Relaxed structures from a DFT study of a free-standing (001) film of 6 cation layers cut from monoclinic (P21/c) HfO2; 2×1 cell, bare, doped with 2 Sc for Hf and 1 O vacancy per 53 Å² cell

They can include metastable forms, forms that only their symmetry keeps from distorting, and reference structures, such as a clean host or a free molecule. Many lattices were held, and may come from another functional. Learned potentials proposed many of the starting structures, and made any amorphous part.

A film (22 Hf, 47 O and 2 Sc atoms), relaxed in r2SCAN+rVV10:
71
Lattice="10.1736 0 0 0 5.1829 0 0 0 29.2" pbc="T T F"
O 4.031 1.506 6.988
O 9.119 1.505 6.983
O 1.26 4.157 7.31
O 6.343 4.158 7.308
Hf 2.807 0.231 7.895
Hf 7.893 0.232 7.89
Hf 0.082 2.764 8.126
Hf 5.168 2.767 8.129
O 6.654 1.531 8.649
O 1.568 1.53 8.651
O 3.593 3.87 9.04
O 8.681 3.87 9.031
O 3.941 1.208 9.558
O 9.028 1.208 9.55
O 0.826 3.529 10.038
O 5.915 3.534 10.037
Hf 2.472 2.364 10.458
Hf 7.56 2.365 10.451
Hf 4.721 4.947 10.835
Hf 9.811 4.949 10.829
O 1.259 0.951 11.238
O 6.339 0.957 11.24
O 3.149 3.864 11.779
O 8.238 3.865 11.767
O 3.597 1.334 12.131
O 8.684 1.33 12.115
O 0.402 4.233 12.691
O 5.489 4.225 12.693
Hf 2.062 0.215 13.072
Hf 7.146 0.217 13.062
Hf 4.273 2.808 13.481
Hf 9.373 2.799 13.464
O 0.852 1.638 13.843
O 5.919 1.63 13.857
O 2.723 3.909 14.439
O 7.814 3.903 14.415
O 3.184 1.257 14.746
O 8.267 1.256 14.716
O 10.154 3.523 15.299
O 5.073 3.56 15.315
Hf 1.628 2.354 15.701
Hf 6.717 2.377 15.673
Hf 3.841 4.953 16.117
Hf 8.954 4.951 16.077
O 0.418 0.936 16.469
O 5.456 1.004 16.519
O 7.384 3.867 17.022
O 2.309 3.844 17.059
O 7.826 1.321 17.333
O 2.745 1.313 17.393
O 4.663 4.181 17.947
O 9.77 4.153 17.864
Hf 1.219 0.156 18.348
Hf 6.273 0.239 18.296
Hf 8.52 2.81 18.671
Hf 3.359 2.826 18.785
O 10.032 1.456 19.116
O 4.914 1.415 19.325
O 7.031 3.984 19.566
O 1.892 3.909 19.65
O 2.315 1.338 20.041
O 7.4 1.373 20.023
O 9.402 3.602 20.45
O 4.353 3.636 20.581
Sc 3.895 0.348 20.816
Sc 0.608 2.218 20.803
Hf 6.028 2.65 21.061
Hf 8.286 5.037 21.182
O 9.737 0.97 21.902
O 5.1 1.22 22.026
O 7.091 3.86 22.217

A film (22 Hf, 47 O and 2 Sc atoms), relaxed in r2SCAN+rVV10:
71
Lattice="10.1736 0 0 0 5.1829 0 0 0 29.2" pbc="T T F"
O 4.025 1.506 6.99
O 9.113 1.505 6.984
O 1.251 4.158 7.317
O 6.334 4.159 7.315
Hf 2.801 0.231 7.897
Hf 7.887 0.232 7.891
Hf 0.074 2.763 8.13
Hf 5.16 2.765 8.133
O 6.651 1.533 8.648
O 1.564 1.532 8.651
O 3.584 3.869 9.045
O 8.672 3.869 9.035
O 9.024 1.206 9.55
O 3.936 1.206 9.558
O 0.814 3.521 10.047
O 5.903 3.527 10.045
Hf 2.467 2.363 10.459
Hf 7.554 2.364 10.452
Hf 4.713 4.946 10.838
Hf 9.803 4.949 10.832
O 1.256 0.944 11.234
O 6.336 0.951 11.236
O 3.139 3.863 11.783
O 8.229 3.865 11.77
O 3.591 1.334 12.13
O 8.678 1.331 12.113
O 0.388 4.242 12.7
O 5.476 4.231 12.7
Hf 2.055 0.217 13.072
Hf 7.138 0.218 13.061
Hf 4.263 2.809 13.483
Hf 9.363 2.8 13.464
O 0.849 1.648 13.835
O 5.914 1.637 13.851
O 2.711 3.91 14.442
O 7.802 3.904 14.416
O 3.177 1.257 14.743
O 8.26 1.257 14.712
O 10.138 3.514 15.306
O 5.059 3.555 15.32
Hf 1.619 2.354 15.699
Hf 6.708 2.379 15.67
Hf 3.829 4.953 16.117
Hf 8.942 4.952 16.075
O 0.414 0.928 16.458
O 5.449 0.999 16.512
O 7.37 3.869 17.022
O 2.295 3.844 17.06
O 7.817 1.324 17.327
O 2.735 1.314 17.39
O 9.753 4.163 17.867
O 4.648 4.186 17.951
Hf 1.208 0.158 18.346
Hf 6.264 0.241 18.291
Hf 8.507 2.813 18.668
Hf 3.345 2.826 18.784
O 10.026 1.469 19.103
O 4.903 1.417 19.319
O 7.013 3.984 19.566
O 1.879 3.912 19.651
O 2.303 1.339 20.038
O 7.39 1.371 20.014
O 9.385 3.603 20.45
O 4.334 3.628 20.585
Sc 3.883 0.343 20.807
Sc 0.595 2.221 20.798
Hf 6.013 2.645 21.055
Hf 8.266 5.034 21.182
O 9.72 0.97 21.892
O 5.096 1.205 22.016
O 7.077 3.849 22.216

A film (22 Hf, 47 O and 2 Sc atoms), relaxed in r2SCAN+rVV10:
71
Lattice="10.1736 0 0 0 5.1829 0 0 0 29.3" pbc="T T F"
O 4.059 1.501 7.017
O 9.144 1.502 7.024
O 1.274 4.158 7.356
O 6.368 4.155 7.356
Hf 2.833 0.227 7.925
Hf 7.92 0.226 7.932
Hf 0.103 2.759 8.171
Hf 5.191 2.757 8.167
O 1.6 1.533 8.678
O 6.685 1.529 8.684
O 3.615 3.863 9.07
O 8.7 3.863 9.082
O 3.97 1.199 9.582
O 9.055 1.199 9.592
O 0.839 3.51 10.089
O 5.927 3.509 10.087
Hf 2.498 2.355 10.485
Hf 7.583 2.355 10.493
Hf 4.744 4.941 10.866
Hf 9.827 4.938 10.873
O 1.286 0.931 11.259
O 6.375 0.932 11.265
O 3.169 3.857 11.804
O 8.252 3.854 11.819
O 3.622 1.326 12.145
O 8.707 1.326 12.162
O 0.409 4.234 12.744
O 5.498 4.24 12.739
Hf 2.081 0.21 13.091
Hf 7.167 0.21 13.105
Hf 4.303 2.793 13.499
Hf 9.378 2.798 13.515
O 0.865 1.642 13.863
O 5.967 1.648 13.865
O 2.74 3.896 14.444
O 7.822 3.9 14.473
O 3.205 1.244 14.746
O 8.288 1.244 14.778
O 5.072 3.503 15.348
O 10.16 3.525 15.366
Hf 1.652 2.365 15.699
Hf 6.735 2.358 15.73
Hf 3.863 4.935 16.115
Hf 8.937 4.934 16.145
O 5.534 0.918 16.491
O 0.395 0.968 16.513
O 2.326 3.824 17.039
O 7.409 3.835 17.089
O 2.752 1.293 17.368
O 7.864 1.308 17.433
O 4.688 4.172 17.919
O 9.736 4.211 18.011
Hf 6.312 0.178 18.344
Hf 1.143 0.306 18.346
Hf 3.458 2.784 18.684
Hf 8.543 2.763 18.825
O 4.994 1.493 19.127
O 10.145 1.615 19.283
O 6.917 3.803 19.639
O 1.998 4.054 19.557
O 7.365 1.182 20.133
O 2.361 1.431 20.096
O 4.286 3.553 20.516
O 9.323 3.616 20.692
Sc 0.984 2.89 20.85
Hf 5.777 2.284 21.004
Hf 3.216 5.081 21.173
Sc 7.786 4.641 21.277
O 4.745 0.902 21.961
O 1.865 4.104 22.166
O 6.786 3.379 22.283

A film (22 Hf, 47 O and 2 Sc atoms), relaxed in r2SCAN+rVV10:
71
Lattice="10.1736 0 0 0 5.1829 0 0 0 29.3" pbc="T T F"
O 4.066 1.505 7.015
O 9.146 1.507 7.019
O 6.378 4.155 7.334
O 1.285 4.162 7.353
Hf 2.84 0.233 7.925
Hf 7.923 0.23 7.924
Hf 0.11 2.764 8.164
Hf 5.201 2.766 8.156
O 1.605 1.537 8.677
O 6.681 1.525 8.687
O 3.625 3.868 9.068
O 8.71 3.87 9.068
O 3.975 1.206 9.584
O 9.057 1.207 9.585
O 0.846 3.514 10.086
O 5.952 3.545 10.057
Hf 2.507 2.363 10.487
Hf 7.588 2.365 10.485
Hf 4.752 4.946 10.862
Hf 9.841 4.95 10.865
O 1.3 0.935 11.253
O 6.355 0.975 11.29
O 3.18 3.872 11.803
O 8.264 3.866 11.802
O 8.707 1.332 12.144
O 3.63 1.343 12.156
O 5.533 4.198 12.707
O 0.415 4.254 12.742
Hf 2.097 0.218 13.096
Hf 7.171 0.211 13.095
Hf 4.303 2.813 13.519
Hf 9.39 2.802 13.495
O 0.887 1.659 13.843
O 5.908 1.575 13.946
O 2.758 3.909 14.446
O 7.832 3.901 14.451
O 8.285 1.25 14.73
O 3.217 1.267 14.764
O 5.126 3.603 15.349
O 10.156 3.491 15.352
Hf 6.725 2.337 15.726
Hf 1.657 2.364 15.698
Hf 8.97 4.954 16.093
Hf 3.892 4.993 16.168
O 0.448 0.91 16.456
O 5.43 1.127 16.715
O 2.303 3.88 17.012
O 7.422 3.815 17.06
O 7.913 1.284 17.332
O 2.736 1.308 17.39
O 9.733 4.204 17.947
O 4.638 4.268 17.996
Sc 6.407 0.006 18.22
Hf 1.214 0.186 18.323
Sc 3.347 2.848 18.593
Hf 8.549 2.742 18.682
O 0 1.599 19.125
O 1.947 3.87 19.585
O 7.048 3.809 19.67
O 7.259 1.23 20.012
O 2.297 1.158 20.14
O 4.383 3.328 20.405
O 9.448 3.602 20.529
Hf 0.782 2.351 21
Hf 5.993 2.453 21.112
Hf 3.193 4.772 21.126
Hf 8.191 4.915 21.218
O 4.829 0.832 21.572
O 9.653 1.017 21.805
O 1.969 3.594 22.137
O 7.044 3.662 22.285

A film (22 Hf, 47 O and 2 Sc atoms), relaxed in r2SCAN+rVV10:
71
Lattice="10.1736 0 0 0 5.1829 0 0 0 29.2" pbc="T T F"
O 4.075 1.592 7.001
O 9.169 1.588 7.002
O 1.302 4.242 7.336
O 6.383 4.247 7.336
Hf 2.854 0.315 7.91
Hf 7.942 0.315 7.908
Hf 0.126 2.846 8.15
Hf 5.211 2.847 8.149
O 1.617 1.615 8.667
O 6.709 1.623 8.656
O 3.634 3.953 9.062
O 8.723 3.95 9.054
O 3.992 1.289 9.565
O 9.078 1.286 9.569
O 0.866 3.604 10.069
O 5.949 3.598 10.066
Hf 2.521 2.444 10.472
Hf 7.608 2.446 10.468
Hf 4.765 5.029 10.85
Hf 9.855 5.03 10.853
O 6.402 1.015 11.232
O 1.307 1.029 11.253
O 3.186 3.944 11.806
O 8.282 3.947 11.788
O 3.647 1.413 12.125
O 8.734 1.419 12.14
O 0.436 4.33 12.73
O 5.523 4.327 12.713
Hf 2.108 0.306 13.085
Hf 7.193 0.296 13.072
Hf 4.315 2.888 13.485
Hf 9.417 2.884 13.495
O 5.985 1.738 13.824
O 0.904 1.739 13.858
O 7.86 3.99 14.433
O 2.751 3.997 14.48
O 3.241 1.342 14.719
O 8.307 1.334 14.748
O 5.102 3.603 15.306
O 0.021 3.605 15.359
Hf 1.691 2.445 15.72
Hf 6.744 2.443 15.677
Hf 3.872 5.034 16.12
Hf 8.98 5.028 16.099
O 5.554 1.02 16.473
O 0.415 1.056 16.459
O 7.459 3.893 17.032
O 2.339 3.898 17.159
O 2.81 1.343 17.304
O 7.895 1.357 17.415
O 4.796 4.215 17.831
O 9.746 4.305 17.995
Sc 1.207 0.298 18.176
Hf 6.365 0.202 18.305
Sc 3.694 2.769 18.476
Hf 8.609 2.844 18.688
O 5.085 1.523 19.12
O 0.103 1.738 19.121
O 7.023 3.845 19.602
O 7.339 1.156 20.196
O 2.053 0.644 20.269
O 4.16 3.547 20.386
O 9.326 3.419 20.667
Hf 5.731 2.289 20.958
Hf 0.539 1.999 21.088
Hf 8.022 4.739 21.315
Hf 3.163 4.78 21.473
O 4.621 0.943 21.935
O 1.84 3.317 21.934
O 9.53 0.754 22.023
O 6.707 3.562 22.199

A film (22 Hf, 47 O and 2 Sc atoms), relaxed in r2SCAN+rVV10:
71
Lattice="10.1736 0 0 0 5.1829 0 0 0 29.1" pbc="T T F"
O 3.996 1.519 6.996
O 9.102 1.508 6.989
O 1.228 4.162 7.336
O 6.303 4.174 7.328
Hf 2.779 0.24 7.907
Hf 7.87 0.236 7.895
Hf 0.052 2.764 8.145
Hf 5.136 2.771 8.142
O 6.642 1.553 8.636
O 1.542 1.535 8.671
O 8.645 3.863 9.035
O 3.559 3.878 9.059
O 3.916 1.214 9.562
O 9.007 1.198 9.553
O 0.781 3.517 10.079
O 5.872 3.518 10.061
Hf 7.542 2.378 10.447
Hf 2.446 2.365 10.475
Hf 4.681 4.948 10.839
Hf 9.787 4.962 10.854
O 6.326 0.938 11.204
O 1.241 0.946 11.262
O 3.107 3.869 11.794
O 8.213 3.879 11.764
O 3.58 1.339 12.131
O 8.665 1.358 12.11
O 5.433 4.262 12.712
O 0.351 4.273 12.767
Hf 7.102 0.231 13.028
Hf 2.054 0.216 13.098
Hf 4.252 2.801 13.499
Hf 9.356 2.799 13.486
O 5.938 1.684 13.819
O 0.825 1.648 13.87
O 7.792 3.933 14.392
O 2.691 3.891 14.453
O 3.16 1.245 14.734
O 8.238 1.277 14.672
O 5.061 3.509 15.336
O 10.052 3.407 15.467
Hf 6.711 2.372 15.705
Hf 1.587 2.302 15.76
Hf 8.876 5.021 15.964
Hf 3.817 4.932 16.109
O 5.532 0.898 16.408
O 0.429 0.72 16.49
O 2.313 3.783 17.043
O 7.633 3.799 17.058
O 7.859 1.215 17.306
O 2.809 1.298 17.361
O 4.689 4.196 17.89
Hf 6.294 0.189 18.312
Sc 1.329 0.319 18.383
Hf 3.465 2.808 18.704
Sc 8.445 2.624 18.753
O 0.103 1.802 18.925
O 5.122 1.637 19.078
O 7.02 3.934 19.583
O 2.073 4.042 19.585
O 7.415 1.272 20.026
O 2.371 1.4 20.124
O 9.57 3.911 20.094
O 4.378 3.648 20.523
Hf 0.772 2.562 20.85
Hf 5.897 2.449 20.99
Hf 8.275 4.954 21.128
Hf 3.143 4.999 21.232
O 9.724 1.186 21.643
O 4.731 1.038 21.808
O 7.166 3.617 22.102
O 1.831 3.794 22.111

A film (22 Hf, 47 O and 2 Sc atoms), relaxed in r2SCAN+rVV10:
71
Lattice="10.1736 0 0 0 5.1829 0 0 0 29.2" pbc="T T F"
O 4.013 1.495 7.012
O 9.075 1.506 7.016
O 6.326 4.142 7.318
O 1.23 4.156 7.331
Hf 2.781 0.227 7.92
Hf 7.855 0.229 7.924
Hf 0.054 2.765 8.15
Hf 5.145 2.764 8.147
O 1.541 1.532 8.666
O 6.604 1.507 8.711
O 3.569 3.853 9.049
O 8.656 3.873 9.058
O 3.91 1.191 9.582
O 8.988 1.213 9.581
O 5.91 3.575 10.038
O 0.8 3.531 10.056
Hf 2.453 2.369 10.474
Hf 7.524 2.374 10.486
Hf 9.782 4.951 10.847
Hf 4.697 4.945 10.872
O 1.229 0.96 11.249
O 6.258 1.03 11.35
O 3.132 3.875 11.778
O 8.21 3.876 11.791
O 3.577 1.332 12.147
O 8.638 1.342 12.131
O 5.506 4.149 12.716
O 0.373 4.242 12.703
Hf 2.039 0.214 13.067
Hf 7.103 0.248 13.112
Hf 4.281 2.758 13.547
Hf 9.348 2.803 13.472
O 0.807 1.644 13.843
O 5.806 1.449 14.105
O 2.672 3.855 14.39
O 7.798 3.944 14.439
O 3.113 1.233 14.727
O 8.287 1.293 14.712
O 10.114 3.561 15.33
O 5.007 3.49 15.389
Sc 6.786 2.568 15.598
Hf 1.607 2.381 15.665
Sc 3.693 4.893 15.997
Hf 8.916 5.01 16.072
O 0.368 0.997 16.496
O 2.263 3.872 17.022
O 7.388 3.951 17.082
O 7.608 1.352 17.337
O 2.75 1.375 17.356
O 4.661 4.431 17.839
O 9.728 4.247 17.932
Hf 1.219 0.247 18.295
Hf 6.346 0.14 18.452
Hf 8.539 2.81 18.642
Hf 3.493 2.895 18.585
O 5.169 1.743 18.94
O 10.123 1.616 19.105
O 1.988 3.948 19.563
O 7.075 3.873 19.656
O 2.299 1.276 20.071
O 7.376 1.198 20.156
O 4.374 3.662 20.426
O 9.428 3.609 20.499
Hf 0.748 2.373 20.993
Hf 5.837 2.403 20.98
Hf 3.086 4.913 21.203
Hf 8.222 4.893 21.317
O 4.639 1.005 21.744
O 9.762 0.981 21.855
O 1.887 3.63 22.132
O 6.962 3.613 22.188

A film (22 Hf, 47 O and 2 Sc atoms), relaxed in r2SCAN+rVV10:
71
Lattice="10.1736 0 0 0 5.1829 0 0 0 29.1" pbc="T T F"
O 3.945 1.489 7.004
O 9.056 1.489 6.982
O 6.256 4.145 7.332
O 1.172 4.143 7.357
Hf 2.728 0.214 7.92
Hf 7.83 0.209 7.887
Hf 5.085 2.745 8.145
Hf 0 2.731 8.155
O 6.591 1.518 8.636
O 1.504 1.519 8.688
O 8.599 3.837 9.028
O 3.504 3.846 9.062
O 8.97 1.169 9.534
O 3.875 1.187 9.573
O 0.732 3.489 10.113
O 5.811 3.486 10.067
Hf 7.488 2.339 10.437
Hf 2.414 2.362 10.479
Hf 4.665 4.946 10.856
Hf 9.729 4.941 10.866
O 6.288 0.918 11.234
O 1.189 0.94 11.272
O 8.146 3.847 11.74
O 3.082 3.874 11.81
O 8.61 1.289 12.049
O 3.525 1.337 12.14
O 5.446 4.244 12.731
O 0.266 4.33 12.839
Hf 1.944 0.229 13.09
Hf 7.155 0.184 13.076
Sc 9.267 2.712 13.325
Hf 4.253 2.802 13.446
O 5.918 1.656 13.792
O 0.851 1.811 13.918
O 2.668 3.895 14.458
O 7.962 3.888 14.482
O 8.227 1.273 14.667
O 3.211 1.217 14.754
O 5.044 3.484 15.305
Hf 6.742 2.382 15.633
Hf 1.774 2.251 15.7
Hf 3.889 4.901 16.098
Sc 8.78 5.085 16.096
O 0.415 0.92 16.373
O 5.526 0.908 16.425
O 2.335 3.758 17.011
O 7.336 3.836 17.045
O 7.832 1.302 17.342
O 2.744 1.225 17.384
O 9.848 3.972 17.572
O 4.634 4.207 17.935
Hf 1.111 0.128 18.214
Hf 6.271 0.195 18.297
Hf 8.531 2.806 18.6
Hf 3.429 2.765 18.711
O 10.129 1.529 19.065
O 5.082 1.627 19.095
O 7.079 3.939 19.565
O 1.977 3.978 19.556
O 2.329 1.336 20.125
O 7.4 1.276 20.07
O 9.501 3.709 20.314
O 4.339 3.617 20.502
Hf 0.743 2.413 20.962
Hf 5.849 2.392 20.995
Hf 3.104 4.945 21.226
Hf 8.227 4.932 21.187
O 4.673 0.996 21.814
O 9.728 1.048 21.799
O 7.037 3.641 22.113
O 1.845 3.686 22.118

A film (22 Hf, 47 O and 2 Sc atoms), relaxed in r2SCAN+rVV10:
71
Lattice="10.1736 0 0 0 5.1829 0 0 0 29.1" pbc="T T F"
O 3.996 1.53 6.994
O 9.103 1.528 6.981
O 1.22 4.182 7.349
O 6.307 4.183 7.327
Hf 7.878 0.248 7.888
Hf 2.778 0.253 7.909
Hf 5.135 2.783 8.138
Hf 0.049 2.772 8.15
O 6.639 1.556 8.635
O 1.553 1.558 8.676
O 8.645 3.873 9.027
O 3.554 3.886 9.053
O 9.017 1.209 9.535
O 3.926 1.224 9.56
O 0.781 3.529 10.103
O 5.863 3.528 10.059
Hf 7.539 2.386 10.431
Hf 2.463 2.398 10.468
Hf 4.703 4.979 10.847
Hf 9.788 4.983 10.867
O 6.335 0.958 11.23
O 1.238 0.986 11.263
O 8.192 3.891 11.744
O 3.135 3.904 11.798
O 8.653 1.332 12.053
O 3.576 1.373 12.121
O 5.497 4.277 12.72
O 0.321 4.371 12.826
Hf 7.18 0.227 13.04
Hf 1.995 0.3 13.109
Sc 9.359 2.751 13.308
Hf 4.255 2.847 13.444
O 5.97 1.714 13.78
O 0.879 1.834 13.901
O 2.729 3.967 14.44
O 8.079 3.936 14.521
O 3.268 1.28 14.727
O 8.257 1.305 14.693
O 5.098 3.566 15.285
Hf 6.711 2.407 15.617
Sc 1.799 2.296 15.67
Hf 3.856 4.95 16.064
Hf 8.826 5.108 16.111
O 0.454 0.828 16.33
O 5.558 0.939 16.431
O 2.366 3.792 17.018
O 7.38 3.841 17.042
O 7.876 1.283 17.346
O 2.785 1.235 17.393
O 9.846 3.993 17.609
O 4.669 4.207 17.908
Hf 1.198 0.142 18.203
Hf 6.251 0.2 18.304
Hf 8.555 2.796 18.642
Hf 3.437 2.783 18.668
O 10.156 1.533 19.041
O 5.102 1.645 19.093
O 1.977 3.953 19.561
O 7.098 3.958 19.563
O 2.343 1.309 20.1
O 7.42 1.296 20.077
O 9.501 3.681 20.344
O 4.36 3.639 20.481
Hf 0.774 2.402 20.953
Hf 5.85 2.402 20.994
Hf 3.116 4.939 21.226
Hf 8.238 4.936 21.189
O 4.675 1.009 21.811
O 9.759 1.032 21.787
O 1.875 3.662 22.119
O 7.036 3.656 22.113
